Calculated properties

PBEsol predicts that the Σ29 (520)[001] symmetric tilt grain boundary in diamond-cubic C (remark: not checked against measurements) has a grain boundary energy of 3.256 J/m².